DFT results

Task: estimate the PBEsol on HSE06 geometries result for the boron-fluorine pair (B$_{\mathrm{Ga}}$–F$_{\mathrm{i}}$) in GaN (charge 0, spin 1/2, about Cs symmetry, nucleus: Ga with 4 N at 1.90 to 1.96 Å, 4.41 Å from the atom with the most spin, mean of 2 alike) (remark: the isotropic part lacks core polarization).
Answer: isotropic ⁶⁹Ga hyperfine coupling a 25.9 MHz and axial ⁶⁹Ga hyperfine coupling b (A∥ = a + 2b) 4.41 MHz